DFT results

1. CuIn (R-3m): r2SCAN+rVV10 cell volume per atom 17.4 Å^3/atom
2. InGaAlN<sub>3</sub> (Imm2), under biaxial strain of +1.2% in the (001) plane: PBEsol cell volume per atom 12.4 Å^3/atom
3. Ba2ZrTiO6 (P4mm), +1% biaxial strain in the (001) plane: PBE cell volume per atom 14.5 Å^3/atom
4. TiNbSi<sub>4</sub> (P2<sub>1</sub>/m): PBEsol cell volume per atom 14.3 Å^3/atom